Computed values

[r²SCAN+rVV10] Si(111), with one H on each top Si atom, after replacing 2.6 H per nm² by Cl, 1.15 nm² cell (remark: this method missed its lab check on level shifts): E_VBM − E_vac of the slab = -5.48 eV, lowest empty electronic level of the slab, measured from vacuum = -4.20 eV
[r²SCAN+rVV10] amorphous Si2N2O with 1.7 NH2, 3.4 OH and 3.4 NH per nm², etch step (*NH)2(*O)Si(OH) + HF(g) + HF(g) → (*NH)(*O)SiF(OH) + *NH2 + HF(g) (HF breaking the Si-N back bond, with a second HF as the proton's relay), at the Si that starts bonded to O at 1.62, O at 1.66, N at 1.70 and N at 1.73 Å, whose 1.73 Å bond breaks, 1.18 nm² cell (remark: its edge-sharing tetrahedra may be unusually reactive; one patch of a glass that a learned potential made; one site of one small amorphous model; the surface is metastable, as it has a lower form): highest occupied eigenvalue of the reacted slab, referenced to the vacuum level, with no gas-phase products present = -5.31 eV, bottom of the slab's unoccupied states relative to vacuum at the end of the step, with any evolved gas removed = -0.89 eV, post-reaction outward dipole of the simulation cell minus that of the pre-reaction surface (any gas-phase product excluded) = 0.18 e Å
[r²SCAN+rVV10] GaP(110) (clean surface), reaction AsH3(g) → AsH2* + H* (dissociative adsorption; AsH2 goes to the Ga atom and H to the P atom) at two bonded surface atoms (bare Ga and bare P), 1.25 nm² cell (remark: its k-points omit Γ, so the gap may be too wide): position of the slab's highest filled level on the vacuum scale prior to the reaction step = -5.79 eV, E_LUMO of the slab vs. vacuum (before the step) = -3.92 eV
[r²SCAN+rVV10] α-cristobalite SiO2(101) with 4.9 single silanols per nm², reaction O-AlMe2* + NH2 → O-AlMe(CH2)* + NH3 (hydrogen abstraction by a radical; following O-H* + AlMe3 → O-AlMe2* + CH4; the grafted Al is bonded to one O and one OH of the surface), 1.63 nm² cell: position of the slab's highest filled level on the vacuum scale following the reaction and release of any volatile product = -6.18 eV, position of the reacted slab's lowest empty electronic state relative to E_vac after release of any product gas = -3.18 eV, difference in surface-normal dipole per cell, reacted surface without any gaseous product minus the step's starting surface (positive towards the vacuum) = 0.03 e Å
[r²SCAN+rVV10] H-covered 4H-SiC(11-20), neutral Sn atom on Si's site, 1.07 nm² cell (remark: its k-points omit Γ, so the gap may be too wide): highest occupied level of the slab (with Sn in the third atomic layer, relative to vacuum) = -5.44 eV, lowest unoccupied level of the slab (with Sn in the third atomic layer, relative to vacuum) = -1.93 eV, highest occupied level of the slab (with Sn in the fourth atomic layer, relative to vacuum) = -5.41 eV, lowest unoccupied level of the slab (with Sn in the fourth atomic layer, relative to vacuum) = -1.91 eV
[r²SCAN+rVV10] bare (110) surface of rutile GeO₂, etch step HBr(g) → Br (on 1 Ge) + H (on 1 O) (HBr splitting its H-Br bond, starting over Ge and O), 1.07 nm² cell (remark: sensitive to the slab's thickness): vacuum-referenced highest occupied eigenvalue of the slab prior to the step = -8.28 eV, energy of the lowest unoccupied state of the initial slab, referenced to vacuum = -6.02 eV, μ⊥(products adsorbed) − μ⊥(initial surface) per cell, positive toward the vacuum = 0.09 e Å
[r²SCAN+rVV10] hydrogen-terminated Si(001)-2×1 surface, reaction GeCl2(g) + H* → GeHCl2* (insertion in a surface bond) at a surface Ge atom next to Si, 2.36 nm² cell (remark: its k-points omit Γ, so the gap may be too wide): position of the slab's highest filled level on the vacuum scale prior to the reaction step = -5.38 eV, E_LUMO of the slab vs. vacuum (before the step) = -3.39 eV
[r²SCAN+rVV10] amorphous HfO₂ with 6.7×10¹⁴ OH/cm², full inhibitor layer of butanoic acid (bound by nPrCOOH + OH* → C4H7O2* + H2O), 1.19 nm² cell, 5.0 molecules per nm² (remark: one patch of a glass that a learned potential made): highest occupied state of the slab referenced to the vacuum level = -5.21 eV, energy of the slab's lowest empty electronic level with the vacuum level at zero = -1.22 eV
[r²SCAN+rVV10] H-Ge(100) surface (2×1, 1 H on each dimer atom), etch step (*Ge)GeF3 + HCl(g) → *GeH + GeClF3(g) (HCl breaking the last Ge-Ge back bond; once the site has reacted with 2 HF), 1.28 nm² cell (remark: its k-points omit Γ, so the gap may be too wide; may include the relief of strain in an etched pit; other bonds change too): highest occupied eigenvalue of the reacted slab, referenced to the vacuum level, with no gas-phase products present = -4.81 eV, bottom of the slab's unoccupied states relative to vacuum at the end of the step, with any evolved gas removed = -3.44 eV
[r²SCAN+rVV10] (0001) surface of β-Si₃N₄ terminated by NH₂ (6.0 nm⁻²) and NH (6.0 nm⁻²), etch step (*N)2(*NH)SiBr + H2O(g) → (*N)2SiBr(OH)···*NH2 (H2O adding across the Si-N back bond (to *NH)), 1.50 nm² cell: vacuum-referenced highest occupied eigenvalue of the slab prior to the step = -4.57 eV, energy of the lowest unoccupied state of the initial slab, referenced to vacuum = -0.64 eV, change in outward dipole moment per cell from the initial surface to the transition state = -0.02 e Å
[r²SCAN+rVV10] AlN(10-10), with one F on each top Al and one H on each top N, etch step *NH + HCl(g) → Cl (on 1 H) + *NH-H (HCl splitting its H-Cl bond), 0.93 nm² cell: vacuum-referenced highest occupied eigenvalue of the slab prior to the step = -8.55 eV, energy of the lowest unoccupied state of the initial slab, referenced to vacuum = -3.28 eV
[HSE06//r²SCAN+rVV10] clean anatase TiO₂ (101) slab, 1.16 nm² cell: E_VBM − E_vac of the slab = -8.47 eV, lowest empty electronic level of the slab, measured from vacuum = -4.59 eV
[HSE06//r²SCAN+rVV10] initially bare wurtzite ZnO(10-10), after adsorbing 1.5 H per nm², 1.34 nm² cell: E_VBM − E_vac of the slab = -6.87 eV, lowest empty electronic level of the slab, measured from vacuum = -4.28 eV
[r²SCAN+rVV10] hydrogen-covered InP(001)-(2×2) surface, reaction P2(g) → P2* (adsorption of a growth species), one H on each dimer, 1.39 nm² cell (remark: its k-points omit Γ, so the gap may be too wide): highest occupied level of the slab (before adsorption, relative to vacuum) = -5.05 eV, lowest unoccupied level of the slab (before adsorption, relative to vacuum) = -3.59 eV, highest occupied level of the slab (with the molecule adsorbed, relative to vacuum) = -5.19 eV, lowest unoccupied level of the slab (with the molecule adsorbed, relative to vacuum) = -3.94 eV
[r²SCAN+rVV10] amorphous Al₂O₃ with 7.2×10¹⁴ OH/cm², inhibitor layer of HCOOH (bound by HCOOH + OH* → CHO2* + H2O), 1.11 nm² cell, 0.9 molecules per nm² (remark: one patch of a glass that a learned potential made; sensitive to the site; the slab has a lower form): highest occupied state of the slab referenced to the vacuum level = -6.56 eV, energy of the slab's lowest empty electronic level with the vacuum level at zero = -1.91 eV
[r²SCAN+rVV10] adsorbate-free MgO(100), etch step CH3Cl(g) → CH3 (on 1 O) + Cl (on 1 Mg) (CH3Cl breaking its C-Cl bond), 1.41 nm² cell: vacuum-referenced highest occupied eigenvalue of the slab prior to the step = -5.46 eV, energy of the lowest unoccupied state of the initial slab, referenced to vacuum = -1.39 eV, change in outward dipole moment per cell from the initial surface to the transition state = -1.68 e Å
[r²SCAN+rVV10] (0001)-oriented 4H-SiC whose topmost Si atoms each carry one OH, 0.98 nm² cell (remark: on the hexagonally stacked one of this polytype's two terraces): highest occupied state of the slab referenced to the vacuum level = -5.79 eV, energy of the slab's lowest empty electronic level with the vacuum level at zero = -3.00 eV
[HSE06-D3(BJ)//r²SCAN+rVV10] bare bixbyite-type Y₂O₃(111), 1.94 nm² cell: E_VBM − E_vac of the slab = -6.37 eV, lowest empty electronic level of the slab, measured from vacuum = -1.99 eV
[r²SCAN+rVV10] 1L-MoS₂ after adsorption of 2.9 Cl/nm², 1.40 nm² cell (remark: a rebuilt layer, which a real surface needn't reach; this coverage is unstable against its neighbours, or a lower structure was missed): E_VBM − E_vac of the slab = -6.21 eV, lowest empty electronic level of the slab, measured from vacuum = -5.90 eV
[r²SCAN+rVV10] OH-terminated wz-CoO(0001), 5.7 bridge-bonded OH per nm², a model for cobalt's native oxide, full inhibitor layer of 3-hexyne (bound by hexyne + H* → C6H11*), 1.40 nm² cell, 2.8 molecules per nm² (remark: this layer may not form): highest occupied state of the slab referenced to the vacuum level = -3.98 eV, energy of the slab's lowest empty electronic level with the vacuum level at zero = -3.02 eV
[r²SCAN+rVV10] (1̄11) surface of monoclinic ZrO₂, bare at first, after ligand exchange of 5.3 O per nm² at a ratio of 2 Cl per O, 1.33 nm² cell (remark: a rebuilt layer, which a real surface needn't reach): E_VBM − E_vac of the slab = -8.30 eV, lowest empty electronic level of the slab, measured from vacuum = -5.11 eV